Task: estimate the r²SCAN+rVV10 result for a free-standing (001) slab of polar orthorhombic (Pca21) ZrO2 with 6 cation layers (c as the polar axis, uptake of 2 H2O per surface plus transfer of 1 H⁺ from the positive to the negative surface, cell area 27 Å²) (remark: not checked against measurements).
Answer: average metal–oxygen bond distance for O bonded to 2 cations at the positively poled surface 2.03 Å, mean Bader charge q_B of μ_2-O at the surface on the positive side of the polarization -1.30 e, mean distance from OH to its 2 neighboring cations at the surface with positive polarization charge 2.18 Å and mean q_Bader of OH bound to 2 cations (P+ surface) -0.69 e

Q: What does r²SCAN+rVV10 give for a substrate-free Hf0.5Zr0.5O2 film 5 cation layers thick, cut parallel to the (111) plane of the monoclinic P21/c crystal (49 Å² in-plane cell with alternate Hf and Zr layers, 4 O removed and 4 NH substituted at each of the two surfaces) (remark: not checked against measurements; sensitive to the arrangement of H)?
A: The mean d(M–O_2c) on the higher-E_vac face is 2.00 Å, the mean QTAIM charge of O coordinated by 2 cations at the surface with the higher vacuum level is -1.29 e, the mean d(M–O_3c) on the higher-E_vac face is 2.13 Å, the mean QTAIM charge of O coordinated by 3 cations at the surface with the higher vacuum level is -1.32 e, the mean d(M–O_4c) on the higher-E_vac face is 2.22 Å and the mean QTAIM charge of O coordinated by 4 cations at the surface with the higher vacuum level is -1.34 e.

Q: What does r²SCAN+rVV10 give for a free-standing (011) slab of polar orthorhombic (Pca21) HfO2 with 8 cation layers (in-plane lattice biaxially strained by +1.5%, c is the polar axis, negative face decorated with H⁺ and positive face with OH⁻, each at 1 per 38 Å²) (remark: not checked against measurements)?
A: The average M–O_2c bond length on the negative polar face is 2.06 Å, the mean net atomic charge from Bader analysis for oxygen bonded to 2 cations on the face at the negative end of the polarisation is -1.32 e, the average M–O_3c bond length on the negative polar face is 2.12 Å, the mean net atomic charge from Bader analysis for oxygen bonded to 3 cations on the face at the negative end of the polarisation is -1.32 e, the average cation–OH bond length for 2-fold coordinated OH on the negative polar surface is 2.20 Å and the Bader charge averaged over OH species bonded to 2 cations at the surface with negative bound charge is -0.71 e.